non-crystalline InGaZnO<sub>4</sub> formed by cooling at 270 kelvin per picosecond, O atom (neighbours Zn at 1.91 Å (which has 4 O), Ga at 1.97 Å (5 O), In at 2.10 Å (5 O); 3.74 Å from the defect) at an O vacancy holding one H (charge -1; as H on metal; the missing O was bonded to 2 In and 2 Ga; nearest metals Ga at 2.1 Å, In at 2.4 Å, Ga at 2.4 Å, In at 2.8 Å and In at 3.2 Å) by HSE06 on r2SCAN geometries (remark: such values missed their lab check; a learned potential made the glass; it may ionize in a larger cell; metals trap two of the electrons, and in HSE06 such forms are almost never as stable as charge +1; includes a lasting rearrangement of the glass) → ¹⁷O C_Q 3.97 MHz, quadrupolar asymmetry parameter η<sub>Q</sub> 0.10